Calculated properties

In₂Al₃GaN₆ (P1, No. 1) by PBEsol => average distance from Ga to its 4 nearest neighbors 1.951 angstrom
InGaAl₂SiO₈ (Cm, No. 8) by PBE => average distance from Ga to its 4 nearest neighbors 1.881 angstrom, average distance from In to its 4 nearest neighbors 2.031 angstrom
AlGa₂BN₄ (Amm2, No. 38) by PBEsol => average distance from Ga to its 4 nearest neighbors 1.929 angstrom
ScAlGa₂O₆ (Cm, No. 8) by PBEsol => average distance from Ga to its 4 nearest neighbors 1.915 angstrom, average distance from Al to its 4 nearest neighbors 1.927 angstrom
In₂AlGa₃As₆ (C2, No. 5) by PBEsol => average distance from Ga to its 4 nearest neighbors 2.469 angstrom, average distance from Al to its 4 nearest neighbors 2.469 angstrom
BaSrAlGa₇ (Cm, No. 8) by PBE => average distance from Ga to its 4 nearest neighbors 2.675 angstrom, average distance from Al to its 4 nearest neighbors 2.687 angstrom
InGa₃P₂Sb₂ (Cm, No. 8) by PBEsol => average distance from Ga to its 4 nearest neighbors 2.555 angstrom
ordered Ga₀.₇₅Al₀.₂₅N (Pm, No. 6) by PBE => average distance from Ga to its 4 nearest neighbors 1.967 angstrom